Simulation summary

formula & case & functional & remark & log10 k, k in s⁻¹, for the lowest-barrier conversion of two H on metals into H$_{2}$, charge state 0, 100 °C \\
\hline
an O vacancy holding two H in amorphous InGaZnO4 (cooled at 3 K/ps) & mean over sites & r²SCAN + transition-state theory & a learned potential made the glass; not checked against measurements; in r2SCAN it would probably ionise first at some sites & -1.6 \\